Task: estimate the rev-vdW-DF2 result for SiH3Cl adsorbed on the Si-terminated CoSi2(111) surface pre-covered by 5.4 Co nm⁻² (slab cell with a surface area of 1.12 nm²) (remark: an adsorbed state may be short-lived; it may split as it lands).
Answer: minimum bond length from adsorbed-species silicon to surface cobalt 2.29 angstrom, minimum Si-Si bond length between adsorbate and surface 2.65 angstrom, minimum bond length from adsorbed-species hydrogen to surface cobalt 1.53 angstrom, minimum bond length from adsorbed-species chlorine to surface cobalt 2.31 angstrom, longest silicon-hydrogen bond length in the adsorbate 1.90 angstrom and adsorbate Si–Cl bond length 2.22 angstrom